First-principles data

Crystal	Space group	Theory	Maximum energy harvesting figure of merit [GPa]
AgAlS2	P3m1	r²SCAN	13.9